DFT results

1. the reaction CNC(CH3)NC* → CNC(CH2)NC* + H* on Rh(111) precovered with 9.9 O per nm², 1.01 nm² cell: RPBE//rev-vdW-DF2 (remark: not checked against measurements; the layer rearranges into a higher form than its reference, and a lower one may exist; the search may have missed a lower arrangement of the layer) reaction energy (each species adsorbed separately) 1.20 eV
2. the reaction CCCCHO* + O* → CCCCO* + OH* on Mo(110): r2SCAN+rVV10//rev-vdW-DF2 (remark: not checked against measurements) reaction energy (each species adsorbed separately) 1.53 eV
3. bare W(110) surface, reaction MoO2Cl2 → MoO2Cl* + Cl* at a full inhibitor layer of butanethiol (bound by BuSH → C4H9* + S* + ½ H2; 2.7 per nm²), less one molecule per cell,, surface cell area 1.48 nm²: rev-vdW-DF2//r2SCAN+rVV10 (remark: not checked against measurements) reaction energy (from the separated reactants to the adsorbed products) -4.28 eV
4. Si(001)-(2×1), bare except at the reaction site, reaction SiHCl* → SiCl* + H* (decomposition of an adsorbed fragment; the group's H moves to a surface Si atom that is bonded to its site) bridging neighbouring atoms of two dimers in one row (Si and Si), 2.36 nm² supercell: r2SCAN+rVV10 (remark: not checked against measurements; a state with two lone dangling bonds may have a lower, spin-polarized form; its electronic state is in doubt) reaction energy -0.07 eV
5. loss of hydrogen from SiH<sub>3</sub>N(C(CH<sub>3</sub>)(NCH<sub>3</sub>))(CH<sub>3</sub>)* to form SiH<sub>2</sub>N(C(CH<sub>3</sub>)(NCH<sub>3</sub>))(CH<sub>3</sub>)* and H* on the Si-terminated (111) facet of NiSi<sub>2</sub>: optB88-vdW//rev-vdW-DF2 (remark: not checked against measurements) reaction energy (each species adsorbed separately) -0.79 eV
6. amorphous SiO<sub>2</sub> with 4.1 OH/nm², reaction O-H* + Hf(OiPr)4 → O-Hf(OiPr)3* + iPrOH (Hf(OiPr)4 = tetraisopropoxohafnium) at a full inhibitor layer of (dimethylamino)trimethylsilane (bound by SiMe3(NMe2) + H* → SiC3H9* + C2H7N; 2.8 per nm²), less one molecule per cell,, surface cell area 1.45 nm²: optB88-vdW//r2SCAN+rVV10 (remark: not checked against measurements; one patch of a glass that a learned potential made; the slab has a lower form) reaction energy (from the separated reactants to the adsorbed products) -1.78 eV, reaction energy (from the separated reactants to the separated products) -0.68 eV
7. amorphous InGaZnO<sub>4</sub> with 6.9 OH/nm², reaction O-H* + Ru(tmm)(CO)3 → O-Ru(CO)3(tmm·H)* (Ru(tmm)(CO)3 = tricarbonyl(trimethylenemethane)ruthenium) at a full inhibitor layer of (dimethylamino)trimethylsilane (bound by SiMe3(NMe2) + H* → SiC3H9* + C2H7N; 3.4 per nm²), less one molecule per cell,, surface cell area 1.16 nm²: rev-vdW-DF2//r2SCAN+rVV10 (remark: not checked against measurements; one patch of a glass that a learned potential made; the slab has a lower form) reaction energy (from the separated reactants to the adsorbed products) 1.48 eV
8. the reaction cyclo[C(CHCH3)CHCHCHCH]* → cyclo[C(CH)CHCHCHCH]* + CH3* on Ni-terminated δ-Ni2Si(100) (axes b < a < c): r2SCAN+rVV10//rev-vdW-DF2 (remark: not checked against measurements) reaction energy (each species adsorbed separately) 0.56 eV
9. CF<sub>3</sub>* → CF<sub>2</sub>* + F* on Ir(211): rev-vdW-DF2 (remark: not checked against measurements) reaction energy (each species adsorbed separately) -0.78 eV
10. AlCl<sub>2</sub>* → AlCl* + Cl* on Ru(0001): rev-vdW-DF2 (remark: this method puts whole depositions too far uphill) reaction energy (each species adsorbed separately) -0.47 eV
11. reaction CHCC* → CCC* + H* on Si-terminated ZrSi2(021) (axes c < a < b): optB88-vdW//rev-vdW-DF2 (remark: not checked against measurements) reaction energy (each species adsorbed separately) 0.40 eV
12. amorphous HfO2 with 6.7 OH per nm², reaction O-H* + Hf(MeCp)2Me2 → O-Hf(MeCp)Me2* + MeCpH (Hf(MeCp)2Me2 = dimethylbis(methylcyclopentadienyl)hafnium) at a full inhibitor layer of butanethiol (bound by BuSH + OH* → C4H9S* + H2O; 3.3 per nm²), 1.19 nm² cell: ωB97M-V//r2SCAN+rVV10 (remark: not checked against measurements; a surface atom is drawn up, over an unknown barrier; one patch of a glass that a learned potential made; the separated products may be too high) reaction energy (from the separated reactants to the separated products) 1.23 eV